* gaseous Al(iPr)2⁺, singlet, cation of: diisopropylaluminium: ωB97X-D3(BJ) zero-point vibrational energy (ZPVE) 5.096 eV
* gaseous Pd(CO), name: carbonylpalladium: ωB97X-D3(BJ) zero-point vibrational energy (ZPVE) 0.195 eV